Computed values

Within HSE06, ordered Sr<sub>0.5</sub>Ca<sub>0.5</sub>AgAs<sub>0.5</sub>P<sub>0.5</sub> (space group No. 164) (+3% biaxial strain in the (0001) plane, other dimensions held) is found to have a mean distance to the nearest neighbour of 2.861 Å, a shortest distance from Sr to its first shell of neighbours of 3.355 Å and a longest distance from Sr to its first shell of neighbours of 3.443 Å.
Within r2SCAN, BaCuZn2 (space group Cmcm) (+3% biaxial strain in the (100) plane, other dimensions held) is found to have a mean distance to the nearest neighbour of 2.724 Å, a shortest distance from Ba to its first shell of neighbours of 3.271 Å and a longest distance from Ba to its first shell of neighbours of 3.271 Å.